First-principles data

Ti2InS (space group R3m)
functional: HISS
electronic DOS in a window of about ±0.4 eV centered on the Fermi energy: 0.538 states/eV per atom

CrZn8 (space group I4/mmm)
functional: r2SCAN
electronic DOS in a window of about ±0.4 eV centered on the Fermi energy: 0.263 states/eV per atom
spin polarization near the Fermi level: -0.52 %
maximum site-projected spin moment: 3.568 Bohr magnetons

Nb3Te4 (space group P63/m)
functional: MS0
electronic DOS in a window of about ±0.4 eV centered on the Fermi energy: 0.413 states/eV per atom

Ta4MoW3N4 (space group I4mm)
functional: r²SCAN-L
electronic DOS in a window of about ±0.4 eV centered on the Fermi energy: 0.238 states/eV per atom

ScRh3Si7 (space group R-3c)
functional: PBEsol
electronic DOS in a window of about ±0.4 eV centered on the Fermi energy: 0.220 states/eV per atom

Ta2NbWS8 (space group P3m1), V_Nb (q = 0) defect, 48-site supercell
functional: BEEF-vdW
electronic DOS in a window of about ±0.4 eV centered on the Fermi energy: 0.468 states/eV per atom

La2Sn5 (space group P2/m), neutral Sn vacancy (site 2 of 6), 28-atom cell
functional: HSE06
electronic DOS in a window of about ±0.4 eV centered on the Fermi energy: 0.443 states/eV per atom

LiRuBi2O6 (space group R3)
functional: PBEsol
remark: not the ground state; doubtful: the moment doesn't fit the electron count, so bands are partly filled on this k-mesh
electronic DOS in a window of about ±0.4 eV centered on the Fermi energy: 0.288 states/eV per atom
spin polarization near the Fermi level: 2.71 %
maximum site-projected spin moment: 1.299 Bohr magnetons